GGA-PBEsol predicts that orthorhombic LaNi2PC (Cmcm, #63) has an electronic DOS in a window of about ±0.2 eV centered on the Fermi energy of 0.787 states/eV per atom. BLYP gives hexagonal VIr3 (P6_3/mmc, #194) an electronic DOS in a window of about ±0.2 eV centered on the Fermi energy of 0.427 states/eV per atom. HSE predicts that tetragonal HfTiSn2 (P4/mmm, #123) (on the lattice of HfTiAl2) has an electronic DOS in a window of about ±0.2 eV centered on the Fermi energy of 0.389 states/eV per atom and an average Fermi velocity of 5.541 10⁵ m/s. HSE predicts that TiAl2 (Cmcm) has an electronic DOS in a window of about ±0.2 eV centered on the Fermi energy of 0.498 states/eV per atom. PBEsol+SOC predicts that trigonal YGa2Ge2 (P-3m1, #164) has an electronic DOS in a window of about ±0.2 eV centered on the Fermi energy of 0.285 states/eV per atom. GGA-PBEsol predicts that tetragonal La2NiP2 (I4/mmm, #139) (+3% biaxial strain in the (100) plane, other dimensions held) has an electronic DOS in a window of about ±0.2 eV centered on the Fermi energy of 0.297 states/eV per atom, a total energy per atom referenced to zero strain of 18.75 meV/atom and an average in-plane normal stress (+ tensile, − compressive) of 4.018 GPa. r²SCAN gives orthorhombic GeMo3C3Sn (Amm2, #38) an electronic DOS in a window of about ±0.2 eV centered on the Fermi energy of 0.331 states/eV per atom. r2SCAN+SOC predicts that Y2CuTe (R3m) (on the lattice of Y2PdTe) has an electronic DOS in a window of about ±0.2 eV centered on the Fermi energy of 0.757 states/eV per atom and an average Fermi velocity of 2.941 10⁵ m/s. HSE predicts that cubic Ag (elemental silver) (Fm-3m, #225) (+2% uniaxial strain along [110], other dimensions held) has an electronic DOS in a window of about ±0.2 eV centered on the Fermi energy of 0.237 states/eV per atom and an average Fermi velocity of 16.11 10⁵ m/s. rev-vdW-DF2 gives orthorhombic La2Pt4ZnAg3 (C222, #21) an electronic DOS in a window of about ±0.2 eV centered on the Fermi energy of 0.376 states/eV per atom. MS0 predicts that AuCaBi (F-43m) has an electronic DOS in a window of about ±0.2 eV centered on the Fermi energy of 0.116 states/eV per atom. r²SCAN predicts that tetragonal MgYZn2Al (I-4m2, #119) has an electronic DOS in a window of about ±0.2 eV centered on the Fermi energy of 0.396 states/eV per atom. HISS+SOC gives YRuIn5 (P4/mmm) an electronic DOS in a window of about ±0.2 eV centered on the Fermi energy of 0.291 states/eV per atom. PBEsol+SOC predicts that CoMn7 (Fm-3m) (remark: doubtful) has an electronic DOS in a window of about ±0.2 eV centered on the Fermi energy of 1.435 states/eV per atom and a maximum site-projected spin moment of 0.002 μB. r2SCAN+rVV10 predicts that tetragonal NiMgGe (P4/nmm, #129) (on the lattice of NiAlGe) has an electronic DOS in a window of about ±0.2 eV centered on the Fermi energy of 0.466 states/eV per atom. mTASK predicts that trigonal NbBrCl (P3m1, #156) (on the lattice of VBrCl) (remark: doubtful: a missing or small moment may come from starting with too little spin, or none) has an electronic DOS in a window of about ±0.2 eV centered on the Fermi energy of 0.690 states/eV per atom and an average Fermi velocity of 4.437 10⁵ m/s.